First-principles data

the reaction Ru(acac)3(g) + 3 chd(g) → Ru(s) + 9/2 cyclo[CH2CH2CH2CH2CHCH](g) + 6 CO(g) (acac: acetylacetonate, chd: 1,3-cyclohexadiene) was studied in rev-vdW-DF2 (remark: this method missed its lab check, putting depositions too far uphill), where its electronic contribution to the reaction energy equals 3.32 eV, its Gibbs reaction energy at 200 °C, all gases at 1 bar each equals -1.59 eV, its Gibbs reaction energy at 300 °C, all gases at 1 bar each equals -2.53 eV and its Gibbs reaction energy at 400 °C, all gases at 1 bar each equals -3.46 eV.
the reaction 1/2 [NiCl2]2(g) + 6 SiH3Cl(g) → NiSi2(s) + 4 SiCl2(g) + 9 H2(g) was studied in optB88-vdW//rev-vdW-DF2 (remark: this method missed its lab check, putting depositions too far uphill), where its electronic contribution to the reaction energy equals 1.85 eV, its Gibbs reaction energy at 200 °C, all gases at 1 bar each equals -2.15 eV, its Gibbs reaction energy at 300 °C, all gases at 1 bar each equals -2.88 eV and its Gibbs reaction energy at 400 °C, all gases at 1 bar each equals -3.62 eV.
the reaction 20 NiSi2(s) + Ni(iPr-dad)2(g) → Si3N4(s) + 21 NiSi(s) + 16 SiC(s) + 16 H2(g) (iPr-dad: 1,4-diisopropyl-1,4-diazabutadiene) was studied in rev-vdW-DF2 (remark: this method missed its lab check, putting depositions too far uphill), where its electronic contribution to the reaction energy equals -14.26 eV, its Gibbs reaction energy at 200 °C, all gases at 1 bar each equals -24.87 eV, its Gibbs reaction energy at 300 °C, all gases at 1 bar each equals -26.33 eV and its Gibbs reaction energy at 400 °C, all gases at 1 bar each equals -27.83 eV.
the reaction RhCl(PF3)2(g) + 1/2 H2O(g) → Rh(s) + 2 PF3(g) + 1/4 O2(g) + HCl(g) was studied in r2SCAN+rVV10//rev-vdW-DF2 (remark: this method missed its lab check, putting depositions too far uphill), where its electronic contribution to the reaction energy equals 1.60 eV, its Gibbs reaction energy at 200 °C, all gases at 1 bar each equals 0.24 eV, its Gibbs reaction energy at 300 °C, all gases at 1 bar each equals 0.00 eV and its Gibbs reaction energy at 400 °C, all gases at 1 bar each equals -0.24 eV.
Within rev-vdW-DF2, the reaction Ir(EtCp)(cod)(g) + Al(C2H5)3(g) → IrAl(s) + cyclo[C(CCH2)CHCHCHCH](g) + 7 C2H4(g) + H2(g) (cod: 1,5-cyclooctadiene) (remark: this method missed its lab check, putting depositions too far uphill) is found to have an electronic contribution to the reaction energy of 5.01 eV, a Gibbs reaction energy at 200 °C, all gases at 1 bar each of -1.02 eV, a Gibbs reaction energy at 300 °C, all gases at 1 bar each of -2.13 eV and a Gibbs reaction energy at 400 °C, all gases at 1 bar each of -3.22 eV.
the reaction Cu(hfac)(vtms)(g) + 3/2 [Al(N(CH3)2)3]2(g) + 7/2 H2(g) → CuAl2(s) + Al(N(CH3)2)2(hfac)(g) + vtms(g) + 7 HN(CH3)2(g) (hfac: hexafluoroacetylacetonate, vtms: vinyltrimethylsilane, SiC5H12) was studied in RPBE//rev-vdW-DF2 (remark: this method missed its lab check, putting depositions too far uphill), where its electronic contribution to the reaction energy equals -0.59 eV, its Gibbs reaction energy at 200 °C, all gases at 1 bar each equals -3.35 eV, its Gibbs reaction energy at 300 °C, all gases at 1 bar each equals -4.01 eV and its Gibbs reaction energy at 400 °C, all gases at 1 bar each equals -4.66 eV.
Within rev-vdW-DF2, the reaction Ta(N(CH3)2)5(g) + Si2H6(g) → TaSi2(s) + 5 CH3NCH2(g) + 11/2 H2(g) (remark: this method missed its lab check, putting depositions too far uphill) is found to have an electronic contribution to the reaction energy of 5.12 eV, a Gibbs reaction energy at 200 °C, all gases at 1 bar each of -1.52 eV, a Gibbs reaction energy at 300 °C, all gases at 1 bar each of -2.69 eV and a Gibbs reaction energy at 400 °C, all gases at 1 bar each of -3.88 eV.
the reaction 3 MoI4(g) + 1/2 Si2Cl6(g) + 3/2 H2(g) → Mo3Si(s) + 6 I2(g) + 3 HCl(g) was studied in RPBE//rev-vdW-DF2 (remark: this method missed its lab check, putting depositions too far uphill), where its electronic contribution to the reaction energy equals 4.59 eV, its Gibbs reaction energy at 200 °C, all gases at 1 bar each equals 2.40 eV, its Gibbs reaction energy at 300 °C, all gases at 1 bar each equals 1.97 eV and its Gibbs reaction energy at 400 °C, all gases at 1 bar each equals 1.55 eV.
the reaction 2 NiCp2(g) + 1/2 Si2Cl6(g) + 7/2 H2(g) → Ni2Si(s) + 4 CpH(g) + 3 HCl(g) was studied in optB88-vdW//rev-vdW-DF2 (remark: this method missed its lab check, putting depositions too far uphill), where its electronic contribution to the reaction energy equals -0.97 eV, its Gibbs reaction energy at 200 °C, all gases at 1 bar each equals -1.68 eV, its Gibbs reaction energy at 300 °C, all gases at 1 bar each equals -1.88 eV and its Gibbs reaction energy at 400 °C, all gases at 1 bar each equals -2.07 eV.
Within rev-vdW-DF2, the reaction 3 Ir(C2H4)2Cp(g) + SiHCl3(g) + 5/2 H2(g) → Ir3Si(s) + 3 CpH(g) + 6 C2H4(g) + 3 HCl(g) (remark: this method missed its lab check, putting depositions too far uphill) is found to have an electronic contribution to the reaction energy of 0.54 eV, a Gibbs reaction energy at 200 °C, all gases at 1 bar each of -3.91 eV, a Gibbs reaction energy at 300 °C, all gases at 1 bar each of -4.81 eV and a Gibbs reaction energy at 400 °C, all gases at 1 bar each of -5.68 eV.
the reaction W((CH3)3CN)2(N(CH3)2)2(g) + 2 SiH4(g) → WSi2(s) + 2 CH3C(CH2)CH3(g) + 2 CH3NCH2(g) + 3 H2(g) + 2 NH3(g) was studied in r2SCAN+rVV10//rev-vdW-DF2 (remark: this method missed its lab check, putting depositions too far uphill), where its electronic contribution to the reaction energy equals 1.43 eV, its Gibbs reaction energy at 200 °C, all gases at 1 bar each equals -2.90 eV, its Gibbs reaction energy at 300 °C, all gases at 1 bar each equals -3.75 eV and its Gibbs reaction energy at 400 °C, all gases at 1 bar each equals -4.60 eV.
Within r2SCAN+rVV10//rev-vdW-DF2, the reaction 1/4 NiSi(s) + SiHCl3(g) → 1/4 NiSi2(s) + 3/4 SiCl4(g) + 1/2 H2(g) (remark: not checked against measurements) is found to have an electronic contribution to the reaction energy of -0.03 eV, a Gibbs reaction energy at 200 °C, all gases at 1 bar each of -0.10 eV, a Gibbs reaction energy at 300 °C, all gases at 1 bar each of -0.11 eV and a Gibbs reaction energy at 400 °C, all gases at 1 bar each of -0.12 eV.
Within optB88-vdW//rev-vdW-DF2, the reaction Co(EtCp)2(g) → Co(s) + 19/2 C(s) + 9/2 CH4(g) (remark: this method missed its lab check, putting depositions too far uphill) is found to have an electronic contribution to the reaction energy of -5.34 eV, a Gibbs reaction energy at 200 °C, all gases at 1 bar each of -7.47 eV, a Gibbs reaction energy at 300 °C, all gases at 1 bar each of -7.86 eV and a Gibbs reaction energy at 400 °C, all gases at 1 bar each of -8.23 eV.
Within r2SCAN+rVV10//rev-vdW-DF2, the reaction 3/2 Mo(s) + MoOCl4(g) → 2 MoCl2(s) + 1/2 MoO2(s) (remark: this method missed its lab check, putting depositions too far uphill) is found to have an electronic contribution to the reaction energy of -3.42 eV, a Gibbs reaction energy at 200 °C, all gases at 1 bar each of -2.24 eV, a Gibbs reaction energy at 300 °C, all gases at 1 bar each of -2.01 eV and a Gibbs reaction energy at 400 °C, all gases at 1 bar each of -1.78 eV.
Within optB88-vdW//rev-vdW-DF2, MoSi2(s) growth from the gas-phase reactants MoCl4 + 6 SiH2I2 with SiCl4, 3 SiI4 and 6 H2 as gaseous by-products (remark: this method missed its lab check, putting depositions too far uphill) is found to have an electronic contribution to the reaction energy of -3.85 eV, a Gibbs reaction energy at 200 °C, all gases at 1 bar each of -4.65 eV, a Gibbs reaction energy at 300 °C, all gases at 1 bar each of -4.78 eV and a Gibbs reaction energy at 400 °C, all gases at 1 bar each of -4.92 eV.
the reaction Mo(CH2CHCHCH2)3(g) + 8 O3(g) → Mo(s) + 12 CO2(g) + 9 H2(g) was studied in rev-vdW-DF2 (remark: this method missed its lab check, putting depositions too far uphill), where its electronic contribution to the reaction energy equals -58.83 eV, its Gibbs reaction energy at 200 °C, all gases at 1 bar each equals -67.31 eV, its Gibbs reaction energy at 300 °C, all gases at 1 bar each equals -68.83 eV and its Gibbs reaction energy at 400 °C, all gases at 1 bar each equals -70.35 eV.
Within r2SCAN+rVV10//rev-vdW-DF2, the reaction 3/2 [RhCl(PF3)2]2(g) + 11/2 SiH4(g) → Rh3Si4(s) + 6 PF3(g) + 3/2 SiCl2(g) + 11 H2(g) (remark: this method missed its lab check, putting depositions too far uphill) is found to have an electronic contribution to the reaction energy of -0.88 eV, a Gibbs reaction energy at 200 °C, all gases at 1 bar each of -8.98 eV, a Gibbs reaction energy at 300 °C, all gases at 1 bar each of -10.49 eV and a Gibbs reaction energy at 400 °C, all gases at 1 bar each of -12.00 eV.
the reaction NbBr5(g) + 2 SiHCl3(g) + 9/2 H2(g) → NbSi2(s) + 5 HBr(g) + 6 HCl(g) was studied in r2SCAN+rVV10//rev-vdW-DF2 (remark: this method missed its lab check, putting depositions too far uphill), where its electronic contribution to the reaction energy equals 6.93 eV, its Gibbs reaction energy at 200 °C, all gases at 1 bar each equals 4.46 eV, its Gibbs reaction energy at 300 °C, all gases at 1 bar each equals 3.96 eV and its Gibbs reaction energy at 400 °C, all gases at 1 bar each equals 3.47 eV.
the reaction of gaseous TiBr4 with 2 Si2H6(g) to give solid TiSi2, 2 SiBr2(g) and 6 H2(g) was studied in optB88-vdW//rev-vdW-DF2 (remark: this method missed its lab check, putting depositions too far uphill), where its electronic contribution to the reaction energy equals 2.67 eV, its Gibbs reaction energy at 200 °C, all gases at 1 bar each equals -0.33 eV, its Gibbs reaction energy at 300 °C, all gases at 1 bar each equals -0.89 eV and its Gibbs reaction energy at 400 °C, all gases at 1 bar each equals -1.45 eV.
the reaction 3 Al(CH3CH(CH2)CH3)3(g) + Ti(N(CH3)2)4(g) → Al3Ti(s) + 9 CH3C(CH2)CH3(g) + 4 CH3NCH2(g) + 13/2 H2(g) was studied in optB88-vdW//rev-vdW-DF2 (remark: this method missed its lab check, putting depositions too far uphill), where its electronic contribution to the reaction energy equals 11.80 eV, its Gibbs reaction energy at 200 °C, all gases at 1 bar each equals -0.82 eV, its Gibbs reaction energy at 300 °C, all gases at 1 bar each equals -3.04 eV and its Gibbs reaction energy at 400 °C, all gases at 1 bar each equals -5.27 eV.
the reaction IrH(PF3)4(g) + 23/2 H2(g) → Ir(s) + 4 PH3(g) + 12 HF(g) was studied in optB88-vdW//rev-vdW-DF2 (remark: this method missed its lab check, putting depositions too far uphill), where its electronic contribution to the reaction energy equals 8.15 eV, its Gibbs reaction energy at 200 °C, all gases at 1 bar each equals 5.27 eV, its Gibbs reaction energy at 300 °C, all gases at 1 bar each equals 4.52 eV and its Gibbs reaction energy at 400 °C, all gases at 1 bar each equals 3.79 eV.
Within rev-vdW-DF2, the reaction TiCpCl3(g) + 3 Al(CH3)3(g) → TiAl(s) + AlCp(g) + AlCl3(g) + 9/4 C2H4(g) + 9/2 CH4(g) (remark: this method missed its lab check, putting depositions too far uphill) is found to have an electronic contribution to the reaction energy of 1.02 eV, a Gibbs reaction energy at 200 °C, all gases at 1 bar each of -1.16 eV, a Gibbs reaction energy at 300 °C, all gases at 1 bar each of -1.60 eV and a Gibbs reaction energy at 400 °C, all gases at 1 bar each of -2.02 eV.
Within rev-vdW-DF2, the reaction 3 Al(CH3)3(g) + 1/2 [ScBr3]2(g) → Al3Sc(s) + 3 C2H6(g) + 3 CH3Br(g) (remark: this method missed its lab check, putting depositions too far uphill) is found to have an electronic contribution to the reaction energy of 1.81 eV, a Gibbs reaction energy at 200 °C, all gases at 1 bar each of 1.60 eV, a Gibbs reaction energy at 300 °C, all gases at 1 bar each of 1.51 eV and a Gibbs reaction energy at 400 °C, all gases at 1 bar each of 1.43 eV.
the reaction 4 Ir(acac)3(g) + 5 SiHCl3(g) + 23 H2(g) → Ir4Si5(s) + 12 CH3CHCH2(g) + 12 CH2CO(g) + 15 HCl(g) + 12 H2O(g) (acac: acetylacetonate) was studied in rev-vdW-DF2 (remark: this method missed its lab check, putting depositions too far uphill), where its electronic contribution to the reaction energy equals 16.49 eV, its Gibbs reaction energy at 200 °C, all gases at 1 bar each equals -1.11 eV, its Gibbs reaction energy at 300 °C, all gases at 1 bar each equals -4.94 eV and its Gibbs reaction energy at 400 °C, all gases at 1 bar each equals -8.67 eV.